Q: What does r2SCAN+rVV10 give for TiWS$_{4}$ (titanium tungsten sulfide) in #8?
A: The energy of formation is -1.16 eV/atom.